DFT results

r²SCAN+SOC gives Al₅GaSb₆ [No. 25] a computed widest gap near the Fermi level of 1.074 eV and a computed gap between filled and empty levels of 1.074 eV. HSE predicts that the (010) surface of TaO2 [P21/c] (7.2 Å film) has a surface energy of 1.21 J/m². r²SCAN gives a (100)-oriented CdNaPS₄ surface [No. 82] (9.6 Å film) an ionization potential of 6.13 eV. r²SCAN gives La2NiGa8 [Cmmm] a density of states within about 0.4 eV of the Fermi level of 0.409 states/eV per atom. r²SCAN+rVV10 gives a sheet of Sr2SnI6 [C2/m] (1 layer) an ionization potential of 6.34 eV. GGA-PBEsol gives Co₈LiSi₄Ti₃ [No. 221] a formation energy of -0.69 eV per atom. LAK gives Tl2CSe2S [Cc] (remark: doubtful: it includes the strain energy of another functional's geometry) an energy of mixing from Tl2CS3 and Tl2CSe3 in the C2/c structure of -3.621 meV/atom. r²SCAN+SOC predicts that a (001)-oriented N₄TaZr₄ surface [No. 87] (4.6 Å film) has a work function of 2.82 eV. SOGGA gives Zn substituting for Ga (site 2 of 2) in ordered Ga₀.₃₇₅Al₀.₆₂₅P [No. 38] (1 in 6) (remark: doubtful: it includes the strain energy of another functional's geometry) a substitution energy of 1.14 eV. HSE gives a neutral missing Ag atom (site 3 of 4) in Ag₂Pt₃ [No. 1] (30-atom cell, Pt-rich) (remark: doubtful: it includes the strain energy of another functional's geometry) a formation energy of 1.29 eV. HSE predicts that LuNbO₈Si₂ [No. 82] has a computed widest gap near the Fermi level of 4.255 eV and a computed gap between filled and empty levels of 4.255 eV. GGA-PBEsol gives a (001)-oriented Au₃Pd₄ surface [No. 71] (9.9 Å film) a surface energy of 1.80 J/m². r²SCAN gives Y substituting for Au in Au₃Cu [No. 221] (1 in 24) a lattice constant a of 4.037 Å, a mean distance from the doped site to its 12 nearest neighbours of 2.907 Å and a change in volume per atom of 1.909 %. r²SCAN gives a (110)-oriented Mo₅Pt₄ surface [No. 139] (11.8 Å film) a mean distance to the nearest neighbour of 2.666 Å, a distance between the film's outermost nuclei of 9.773 Å and a shortest distance between two atoms of 2.617 Å. GGA-PBEsol gives As substituting for Sb (site 4 of 4) in Ga₅InSb₆ [No. 146] (1 in 24) a substitution energy of -0.12 eV. SevenNet-l3i5 (machine-learned potential) gives a neutral missing Fe atom (4-fold site) in Al₃B₂Fe₅ [No. 127] (40-atom cell, from the pure elements) a formation energy of 1.25 eV. HSE predicts that the (100) surface of Ni3Cu2Ga [Cmmm] (5.5 Å film) has a work function of 4.80 eV. GGA-PBEsol gives ordered Mg₀.₅Zn₀.₃₇₅Cd₀.₁₂₅S [No. 1] a hole mass (harmonic mean over directions) of 0.524 m_e and an energy of mixing from MgCdS2 and MgZnS2 in the Cm structure of 2.101 meV/atom. r²SCAN+rVV10 predicts that ordered In₀.₈Al₀.₂Sb [No. 119] has a volume of 33.5 Å³ per atom. r²SCAN+rVV10 predicts that W substituting for Tc in Br₃Tc [No. 59] (12.5% W) has a density of states within about 0.4 eV of the Fermi level of 0.847 states/eV per atom. HSE gives Ba₂CuO₇Si₂ [No. 113] (remark: doubtful) a computed widest gap near the Fermi level of 3.554 eV. TM gives Co substituting for Rh in Hf3Rh2PdGaAl2 [Cm] (1 in 6) a density of states within about 0.4 eV of the Fermi level of 0.476 states/eV per atom. GGA-PBEsol predicts that a neutral Rh interstitial in LaRh2CoGa4 [R-3m] (32-atom cell) has a density of states within about 0.4 eV of the Fermi level of 0.519 states/eV per atom. r²SCAN predicts that Au₃Hf₂Pd [No. 99] has a density of states within about 0.4 eV of the Fermi level of 0.277 states/eV per atom.